optB88-vdW//r²SCAN+rVV10 gives tetrakis(dimethylamido)hafnium adsorbed on a full inhibitor layer of 3-hexyne (bound by hexyne → C6H9* + ½ H2; 2.8 per nm²) on clean TiN (100) facet (1.78 nm² cell) (remark: not checked against measurements; its electronic state is in doubt) a molecular adsorption energy (negative if bound) of -0.92 eV.
binary-encounter-Bethe (BEB) theory on Hartree-Fock orbitals with an ωB97M-V threshold predicts that gaseous ZnEt2(py) (name: diethyl(pyridine)zinc) (remark: not checked against measurements) has a total EI cross section (8 eV) of 0.0385 Å², a total EI cross section (10 eV) of 0.548 Å², a total EI cross section (12 eV) of 1.58 Å², a total EI cross section (15 eV) of 4.11 Å², a total EI cross section (20 eV) of 9.47 Å² and a total EI cross section (30 eV) of 17.5 Å².
DFT (PBEsol) gives Pca2_1 ZrO2:(Gd,Ge) with 6.25% Gd and 3.12% Ge on the cation sublattice and 1.56% charge-compensating V_O on the O sublattice (stress-free, one quasi-random Zr29Gd2GeO63 cell, single domain, axis 1 the long one and 3 along the polarization as counted from fluorite) (remark: not checked against measurements) an elastic stiffness coefficient c44 (Voigt notation) of 62 GPa, an elastic stiffness coefficient c55 (Voigt notation) of 58 GPa and an elastic stiffness coefficient c66 (Voigt notation) of 97 GPa.
ωB97M-V/C-PCM//B3LYP-D4 predicts that Ge-Ge bond oxidation by HO2⁻ in water (Ge cluster model GeH(GeH3)F-GeH3) (3 further explicit waters, etchant at 1 mol/L, multistep oxidation) (remark: this method missed its lab check; no saddle was found, so a constrained structure stands in for it; in ωB97M-V/SMD it lies below a neighboring minimum, so is no barrier from that side) has a Gibbs free energy of the first transition state (Ge-O bond formation) relative to the separated reactants at 25 °C of 24.2 kJ/mol.
rev-vdW-DF2 predicts that the reaction Ta((CH3)3CN)(N(CH3)2)3* → Ta((CH3)3CN)(CH3NCH2)(N(CH3)2)2* + H* on Al-terminated Al3Ta(110) precovered with 15.1 H per nm² (1.86 nm² cell) has a carbon-hydrogen distance in the activated complex (bond being broken) of 1.92 Å, a magnitude of the imaginary frequency at the transition state in the rigid-slab approximation of 414 cm^-1, a Bader charge on the adsorbate in the transition state (net) of -0.80 e and a ΔE_ZPE‡ for the forward reaction of -0.21 eV.
r²SCAN+rVV10 gives wurtzite Al0.75Sc0.25N with Si on 8.33% of the cation sites and C on 8.33% of the anion sites (stress-free, one quasi-random Al32Sc12Si4C4N44 cell) a volumetric mass density of 3.366 g cm⁻³, an effective polar phonon frequency normal to the c axis of 630 cm^-1 and an effective polar-mode frequency along the c-axis of 509 cm^-1.
hybrid DFT (HSE06) predicts that hafnium-site cobalt (Co_Hf) in ordered Hf0.5Zr0.5O2 in Pc (net spin 4 μB at charge -1 and 3 μB at charge -2) (remark: a real capture probably passes through an excited state; such barriers missed their lab check, and real ones can be far lower) has an activation barrier for capture of an electron at charge -1, Marcus model of 1.52 eV.
r²SCAN+rVV10 gives the reaction Sn(CH3)* + 3 F* → Sn vacancy + SnF3(CH3)(g) at a top Sn atom (originally bonded to 5 O and 1 F) on fluorinated rutile SnO2(110), with 9.3 F per nm² (1.29 nm² cell) (remark: not checked against measurements; a state may be metastable; sensitive to the slab's thickness) a desorption energy (E_des) of the etch product of 5.71 eV.